With rev-vdW-DF2, we obtain for the reaction Mo(CO)2* → Mo(CO)* + CO* on Si-terminated tetragonal MoSi2(112) a Mo-C bond length in the transition state (breaking bond) of 2.86 angstrom, a modulus of the imaginary harmonic frequency of the transition structure on a rigid slab of 65 cm⁻¹, a net Bader charge on the adsorbate in the activated complex of -0.63 e and a zero-point energy correction to the forward activation energy of -0.03 eV.
With rev-vdW-DF2, we obtain for the reaction MoH2(Cp)* → MoH2* + (Cp)* on Mo(321) (remark: the barrier may be far too high, as the path may not begin at the reactant's lowest pose; DFT didn't follow the whole path) a Mo-C bond length in the transition state (breaking bond) of 3.24 angstrom, a modulus of the imaginary harmonic frequency of the transition structure on a rigid slab of 115 cm⁻¹, a net Bader charge on the adsorbate in the activated complex of -1.40 e and a zero-point energy correction to the forward activation energy of -0.01 eV.
Calculations on the elementary step Mo(NH₃)(CO)* → Mo(NH₃)* + CO* on the Mo/N termination of β-Mo₂N(001) with rev-vdW-DF2 yield a Mo-C bond length in the transition state (breaking bond) of 3.33 angstrom, a modulus of the imaginary harmonic frequency of the transition structure on a rigid slab of 59 cm⁻¹, a net Bader charge on the adsorbate in the activated complex of -0.11 e and a zero-point energy correction to the forward activation energy of -0.02 eV.